First-principles data

compound; symmetry; case; method; cohesive energy E_coh [eV per atom]
ilmenite-type CoTiO3; -; -; r²SCAN+rVV10; 6.21
LuIr2; Fd-3m; geometry optimized with r2SCAN; RPA; 6.93